First-principles data

When Ac4TeSeS4 in P2/m (gap: HSE06, wavelength: 589, thickness: 500) is calculated with r2SCAN with spin-orbit coupling, by independent particles and with the shift to HSE06's gap, at long wavelengths, the static refractive index (independent-particle approximation with spin-orbit coupling) is 2.40 and the zero-frequency IPA birefringence including spin–orbit interaction is 0.031.